Simulation summary

the gas-phase dissociative ionization e⁻ + SrS → Sr + S⁺ + 2 e⁻ / ωB97M-V//ωB97X-D3(BJ) (remark: not checked against measurements) / thermodynamic threshold energy at 0 K 13.75 eV
the gas-phase ion-pair formation e⁻ + (SiMeCl2)2 → CH3SiClSiCl2CH3⁺ (rearranged) + Cl⁻ + e⁻, parent molecule: 1,1,2,2-tetrachloro-1,2-dimethyldisilane / ωB97M-V//ωB97X-D3(BJ) (remark: not checked against measurements) / thermodynamic threshold energy at 0 K 7.87 eV